First-principles data

- Al<sub>2</sub>BaRh<sub>3</sub> [P6/mmm]: WC density of states within about 0.2 eV of the Fermi level 0.381 states/eV per atom
- TiW3CN3 [Amm2]: PBEsol density of states within about 0.2 eV of the Fermi level 0.301 states/eV per atom, shear modulus (Hill average) 250.2 GPa, Young's modulus (Hill average) 614.8 GPa, Poisson's ratio (Hill average) 0.229, longitudinal speed of sound in a polycrystal 7.220 km/s, transverse speed of sound in a polycrystal 4.282 km/s
- Heusler HfNi2Al [Fm-3m]: HISS density of states within about 0.2 eV of the Fermi level 0.494 states/eV per atom, mean Fermi velocity 5.047 10⁵ m/s
- HfZrAg [P4/nmm]: optB88-vdW density of states within about 0.2 eV of the Fermi level 0.981 states/eV per atom